First-principles data

- low-k organosilicate glass (SiCOH) with a 2:3 CH3:Si ratio (Si27C18O45H54 supercell), one N2 molecule, at one cell's lowest site, centred 2.72 Å from the nearest atom of the undisturbed glass, closest contact N to H 2.64 Å: PBE0-D3(BJ) on r2SCAN+rVV10 geometries (remark: not checked against measurements; the glass is a bond-switching model) insertion energy (from the gas phase, negative when bound) -0.22 eV
- amorphous SiO2 with one OH group per six Si atoms (Si36O75H6 model), one HF molecule, at one cell's lowest site, centred 2.06 Å from the nearest atom of the undisturbed glass, closest contact H to O 1.59 Å: PBE0-D3(BJ) on r2SCAN+rVV10 geometries (remark: not checked against measurements; the glass is a bond-switching model) insertion energy (from the gas phase, negative when bound) -0.61 eV
- amorphous Si46N32C26H28 (SiCN:H, [H] = 21 at.%), one He atom, at one cell's lowest site, centred 2.37 Å from the nearest atom of the undisturbed glass, closest contact He to H 2.39 Å: r2SCAN+rVV10 (remark: not checked against measurements; the glass is a bond-switching model) insertion energy (from the gas phase, negative when bound) -0.01 eV, zero-point vibrational energy (ZPVE) correction to the solution energy 0.02 eV
- an extra In atom in amorphous Si4O5N2, charge +1, Fermi level at mid-gap, mean over cells' lowest sites: HSE06 on r2SCAN geometries (remark: not checked against measurements; a learned potential made the glass) formation energy with μ_In set to the energy of an isolated In atom -1.66 eV